Computed values

Compound; Symmetry; System; Method; Remark; Result
RhNi2Sn; P4/mmm; -; PET-OMat-S (machine-learned potential); -; cell volume per atom 13.9 Å^3/atom
MnGa2; I4/mmm; -; PBEsol+SOC; -; "DOS near E_F (about ±0.2 eV) 0.482 states/eV per atom; largest atomic spin magnetic moment 1.005 μB; maximum absolute local orbital moment 0.020 μB"
ordered La3In0.75Al0.25; P4/mmm; -; SG4; doubtful: it includes the strain energy of another functional's geometry; E_f -0.28 eV per atom
Cu2SrSnSe4; I-42m; 4 GPa; HSE06; -; cell volume per atom 23.1 Å^3/atom
CaNiN; P4/mmm; ε_[001] = -0.8%, uniaxial; mTASK; -; "DOS near E_F (about ±0.2 eV) 0.419 states/eV per atom; Fermi-surface average of v_F 5.460 10⁵ m/s"
Ga5Al2Sb7; I-4m2; ε_[001] = +1.2%, uniaxial; HSE06; -; cell volume per atom 29.1 Å^3/atom
ordered W0.5Mo0.5S2; P-6m2; -; r²SCAN+D3(BJ); -; "lattice parameter along the a axis 3.169 Å; unit-cell parameter c 12.36 Å; mass density 6.305 g/cm³; mean nearest-neighbor separation 2.403 Å"
C46H26Br6N8O12; P-1; at 3 GPa; SOGGA; -; average electron effective mass 4.20 m_0